Calculated properties

Na incorporated on the Ga sublattice in zincblende gallium monoarsenide (space group F-43m, no. 216) (charge -1, spin 1/2, about C3v symmetry, nucleus: Ga with 4 As at 2.44 to 2.46 Å, 2.44 Å from the atom with the most spin, mean of 3 alike) was studied in DD-PBE0 on HSE06 geometries (remark: the isotropic part lacks core polarization), where its gallium-69 contact hyperfine constant equals -41.5 MHz and its axial hyperfine coupling constant b of ⁶⁹Ga (with A∥ = a + 2b) equals -1.82 MHz.
The band of the O-H stretch of hydrogen-bonded OH bonded to Si (mixed with the O-H stretch of hydrogen-bonded OH bonded to Ge; the lower in wavenumber of 2 such; one mode per cell) at the reacting site before the step Ge-O-H* + HfCl4 → Ge-O-HfCl3* + HCl (earlier: GeCl4 binds at O-H and loses Cl as HCl, then H2O replaces the grafted group's Cl with OH, releasing HCl (three times)) on α-cristobalite SiO2(101) with a single-silanol density of 4.9 nm⁻² (1.6 nm² supercell) was studied in rev-vdW-DF2 (remark: such values missed their lab check in r2SCAN+rVV10), where its harmonic vibrational wavenumber ν̃ equals 3295 cm-1.
Within LAK on r2SCAN geometries, a Ga atom (bonded to 4 O; 3.59 Å from the defect) at interstitial H (charge -1; as H on metal; nearest metals Ga at 1.5 Å, Ga at 2.6 Å, Ga at 2.6 Å, In at 2.9 Å and Zn at 3.2 Å) in amorphous In-Ga-Zn oxide (In:Ga:Zn = 1:4:1) (remark: such values missed their lab check; a learned potential made the glass; usually not the lowest form at this charge; includes a lasting rearrangement of the glass) is found to have a C_Q(⁷¹Ga) of 16.3 MHz.
ZrN (space group Fm-3m) (under a constant hydrostatic tension of 2 GPa, in shear on (110) along [1-10], other stresses relaxed, stress and strain counted from the hydrostatic state) was studied in r2SCAN meta-GGA (remark: not checked against measurements; in r2SCAN an instability sets in before the peak), where its ideal shear strength (first maximum of the true stress) equals 25.0 GPa and its engineering shear strain γm corresponding to the stress maximum equals 17.5 %.
Within r2SCAN meta-GGA, an O atom (neighbours Ga at 1.82 Å (which has 4 O), Ga at 1.85 Å (4 O), Zn at 2.16 Å (3 O); 2.55 Å from the defect) at an O vacancy holding one H (charge -1; as H on metal; the missing O was bonded to 4 Zn; nearest metals Zn at 1.6 Å, Zn at 1.8 Å, Zn at 1.8 Å, Zn at 2.3 Å and Zn at 3.1 Å) in amorphous In-Ga-Zn-O (In:Ga:Zn = 1:3:6) (remark: not checked against measurements; a learned potential made the glass; metals trap two of the electrons, and in HSE06 such forms are almost never as stable as charge +1; without the cell's charged background, about 0.2 eV higher per unit of positive charge; with the core hole its sign may differ) is found to have an initial-state oxygen 1s core-electron binding energy minus its mean value in the film without defects of -0.01 eV and an initial-state O 1s core-level binding energy shift relative to the same atom in the defect-free structure of -0.42 eV.
The ligand transfer F* + SiF2Cl2 → Cl* + SiF3Cl, which hands Cl to a top Hf atom (originally bonded to 5 F and 3 O) on F-covered monoclinic HfO2(-111), 18.3 F atoms/nm² (surface unit cell of 1.31 nm²) was studied in rev-vdW-DF2//r2SCAN+rVV10 (remark: r2SCAN+rVV10 missed its lab check on barriers; other bonds change too; the barrier may be largely the molecule's release from another site; the product has a lower form; the starting site has a lower form; the surface is metastable, as it has a lower form), where its largest cumulative energy rise from any state to a later one on the reaction and desorption pathway equals 1.10 eV.
Interstitial Cl in Mg3CdTe4 (space group P-43m) (an ordered alloy, in the growth that favours it most, with chemical potentials relative to the elements of -2.36 eV for Cl) was studied in r2SCAN+rVV10 with HSE06 band edges (remark: a lower state may be missing; the guest may have taken a host atom's site; not checked against measurements), where its defect formation energy at the valence band maximum (q = +1) equals 1.10 eV.
A neutral S atom on N's site in bare AlN(11-20) (1.07 nm² surface cell) was studied in r2SCAN+rVV10 (remark: the reference has a trapped carrier, so it depends on that one's depth; charges from the smooth valence density), where its Bader charge of the S atom (in the top atomic layer) equals -1.62 e, its Bader charge of the S atom (in the second atomic layer) equals -1.70 e, its Bader charge of the S atom (in the third atomic layer) equals -1.69 e, its Bader charge of the S atom (in the fourth atomic layer) equals -1.69 e and its Bader charge of the S atom (in the fifth atomic layer) equals -1.69 e.
A Ga atom (in C2H6Ga; bonded to 2 C, and to 2 O of the surface) of the adsorbed product of the step O-H* + GaMe3 → O-GaMe2* + CH4 on hydroxylated monoclinic ZrO2(-111), with 2.3 terminal OH, 2.3 bridging OH and 2.3 H2O per nm² (coverage 0.75 per nm²) was studied in r2SCAN on r2SCAN+rVV10 geometries (remark: the product may have lower forms), where its ground-state partial charge on Ga from Bader analysis equals 1.50 e, its Bader charge on Ga in the core-hole state, including the charge of the hole equals 1.82 e and its adsorbate's uptake of Bader electrons in response to core ionisation (overstates the charge transfer) equals 0.23.
Within HSE06 hybrid DFT, the Ga-vacancy pair (Ga_Hf–V_O) in hafnium zirconate (space group Pc, no. 7) (polar orthorhombic phase, Hf and Zr in alternate (001) planes, charge +2, spin 1/2, on the O site with 2 Hf and 1 Zr at a mean 2.11 Å, about C1 symmetry, nucleus: O with 1 Ga at 2.01 Å, 1 Zr at 2.32 Å and 1 Hf at 2.41 Å, with the most spin) is found to have a net p-electron spin within the atom's projector augmented-wave sphere of 0.696 electrons.
Within HSE06 hybrid DFT, a Rh interstitial defect in β-trisilicon tetranitride (space group P63/m, no. 176) (charge +2, spin 1/2, about Ci symmetry, nucleus: N with 3 Si at 1.78 to 1.80 Å and 1 Rh at 2.29 Å, 2.29 Å from the atom with the most spin, mean of 2 alike, the higher in isotropic coupling's size of 2 such) is found to have a net p-electron spin within the atom's projector augmented-wave sphere of 0.002 electrons.
Within ωB97M-V//ωB97X-D3(BJ), the gas-phase ion-pair formation e⁻ + BMe2(NiPr2) → BMe2⁻ + NiPr2⁺ (rearranged) + e⁻ (remark: not checked against measurements) is found to have a thermodynamic threshold (T = 0 K) of 9.70 eV.
the reaction SiH3CH3* → CH3* + SiH3* on Si-terminated NbSi2(10-12) precovered with 5.2 I per nm² (1.53 nm² cell) was studied in optB88-vdW//rev-vdW-DF2 (remark: the same calculation in rev-vdW-DF2 missed its lab check on clean surfaces' barriers; the surface itself rearranges; an adsorbed state may be short-lived; the layer rearranges into a higher form than its reference, and a lower one may exist; a lower path, on which other bonds change too, may exist), where its Ea from the adsorbed reactant equals 2.18 eV.
a substitutional H on an O site in amorphous indium zinc oxide (In/Zn = 5/1) was studied in DD-PBE0 (remark: a learned potential made the glass; not checked against measurements; some of its traps are shallow in r2SCAN, and may ionise in a larger cell; leaves out sites that trap nothing; at some sites another trap is over 1 eV lower), where its standard deviation of the (+1/-1) charge transition level over sites equals 0.27 eV.
a Si dangling bond back-bonded to three Si atoms near the HfO2/Si(001) interface (0.6 Å into the Si from interface 1, the upper (001) face of Si against HfO2, total charge 0, reaction: Si-F + H2O → Si-OH + HF) was studied in r2SCAN+rVV10 + transition-state theory with a kT/h prefactor (remark: one path at one site in one model; the bonds that change differ from those named; an end point may not be fully relaxed; not checked against measurements), where its order of magnitude, log10(k/s⁻¹), of the forward rate with zero-point vibrational energy correction at 125 °C equals 1.3 and its order of magnitude, log10(k/s⁻¹), of the forward rate with zero-point vibrational energy correction at 400 °C equals 6.3.
Within RPBE//rev-vdW-DF2, the reaction CH3OH* → CH3O* + H* on Ru(0001) precovered with 1.3 dmbd per nm² (1.59 nm² cell, dmbd: 2,3-dimethylbutadiene) (remark: any barrier to entering the layer is left out) is found to have an Ea,app (from the gas-phase reactant) of 0.79 eV.
The mean spectrum of 8 random O atoms in amorphous In-Ga-Zn-O (In:Ga:Zn = 2:3:1) (undefected host, quenched structure no. 2, broadening width 1 eV, energies corrected to reproduce the experimental peak in ZnO) was studied in r2SCAN with a full core hole (remark: not checked against measurements; a learned potential made the glass), where its σ_peak (O K-edge absorption, 1st of 2 peaks) equals 1.01 Mb and its cross section at the 2nd of 2 maxima in the O K-edge NEXAFS equals 0.83 Mb.
Within HSE06 on r2SCAN geometries, hexagonal wurtzite-phase CdSe, space group P6₃mc (No. 186), with In on 6.25% of the Cd sites (1.1×10^21 cm^-3) (periodically repeated neutral impurity, at the pure host's r2SCAN+rVV10 lattice constants, SOC not included) (remark: this method missed its lab check) is found to have an increase in the optical gap ΔEg,opt (undoped host, rigid bands, equal electron density) of 1.606 eV, an optical effective mass for the same electron doping modeled by a rigid Fermi-level shift in the undoped host of 0.443 m_0 and a ħω_p (unscreened, undoped host in the RBA, equal electron density) of 1.85 eV.
The substitutional Cl-Cl pair on Mo sites in molybdenum (space group Im-3m, no. 229) (108 sites, pair separation 3.01 Å, site-to-site distance 3.15 Å, zero shared host neighbours) was studied in r2SCAN meta-GGA, where its relaxation volume difference ΔΩ_rel (pair minus sum of isolated defects) equals 1.6 Å3, its largest displacement among the host lattice atoms equals 0.08 Å, its q_Bader(Cl), lower of 2 distinct values equals -0.80 e, its q_Bader(Cl), higher of 2 distinct values equals -0.78 e, its minimum Cl–Mo separation (smallest of its 2 different values) equals 2.47 Å and its distance from chlorine to the closest molybdenum atom (greater of 2 distinct values) equals 2.48 Å.
Ir incorporated on the Ga sublattice in wurtzite gallium mononitride (charge -1, spin 3/2, about C3v symmetry, nucleus: Ga with 4 N at 1.93 to 1.95 Å, 6.38 Å from the atom with the most spin, mean of 6 alike) was studied in HSE06 hybrid DFT (remark: the isotropic part lacks core polarization), where its gallium-69 contact hyperfine constant equals 2.36 MHz and its axial hyperfine coupling constant b of ⁶⁹Ga (with A∥ = a + 2b) equals 0.15 MHz.
Within r2SCAN ΔSCF on HSE06 geometries, an O atom (bonded to 1 H at 1.05 Å and 2 Si at 1.72 Å; bonded to the added H; 4.2 Å into the amorphous SiO2 from the interface) at interstitial H (charge +1; 4.8 Å into the amorphous SiO2 from the interface) in a stack of compressively strained SiO2/Si(001) (1.5% biaxial) (remark: atoms' shifts narrowly missed their lab check; one small model of the interface) is found to have a defect-induced shift in the O 1s binding energy of the same atom of 3.08 eV.
Migration of the B interstitial in titanium aluminum nitride (Ti2AlN) (space group P63/mmc, no. 194) (at the top of the highest barrier on the 3D diffusion pathway, 2 N neighboring B) was studied in r2SCAN meta-GGA, where its lower vibrational energy ħω of B perpendicular to the migration path (host atoms fixed) equals 105 meV and its ħω of B (stiffer of two modes perpendicular to the path, fixed host) equals 134 meV.
Within harmonic transition-state theory on optB88-vdW//rev-vdW-DF2, the dissociation of adsorbed SiH3CH3 into adsorbed SiH2CH3 and H on the I-covered, Si-terminated Mo3Si(110) surface (5.9 I nm⁻²) (1.35 nm² surface supercell) (remark: the same calculation in rev-vdW-DF2 missed its lab check on clean surfaces' barriers; the layer rearranges into a higher form than its reference, and a lower one may exist; getting through the layer probably has a higher barrier) is found to have a log₁₀ of the forward rate constant kf (s⁻¹) at 200 °C of 4.0, a log₁₀ of the forward rate constant kf (s⁻¹) at 300 °C of 5.1, a log₁₀ of the forward rate constant kf (s⁻¹) at 400 °C of 5.9, a 300 °C reverse rate constant per site at unit coverages, log10(k/s⁻¹) of 11.6 and a log10 of the reactive uptake coefficient at 300 °C, excluding site blocking by the layer of -7.2.
Cl + Sn(CH3)4 → HCl + Sn(CH2)(CH3)3 (abstraction, gas phase) was studied in ωB97X-D3(BJ), where its distance between the C and H atoms of the reacting bond in the first reactant equals 1.10 Å, its C-H Mayer BO (reacting bond, reactant 1) equals 0.95, its Sn Hirshfeld charge (first reactant) equals 0.52 e and its partial charge on the reacting carbon atom of the first reactant (Hirshfeld) equals -0.26 e.